Within r²SCAN, Ti3VFe4Co4Si4 (space group Fm-3m) (remark: the magnetic order is undecided) is found to have a magnetization M of 0.00 Bohr magnetons per atom. CuNO6W (space group P1) was studied in r2SCAN+rVV10, where its magnetization M equals 0.00 Bohr magnetons per atom. Sr4HfTiO8 (space group C2/m) was studied in r²SCAN, where its magnetization M equals 0.00 Bohr magnetons per atom. Within r²SCAN, tetragonal dimolybdenum boride is found to have a magnetization M of 0.00 Bohr magnetons per atom. LiOsO3 (lithium osmate) (space group R-3) was studied in r²SCAN, where its magnetization M equals 0.00 Bohr magnetons per atom. TiPtCu2 (space group P42/mnm) was studied in r²SCAN, where its magnetization M equals 0.00 Bohr magnetons per atom. GaSb3SnZn (space group C222) was studied in r2SCAN+rVV10, where its magnetization M equals 0.00 Bohr magnetons per atom. Si2SnZr6 (space group I4/mcm) was studied in r²SCAN, where its magnetization M equals 0.00 Bohr magnetons per atom.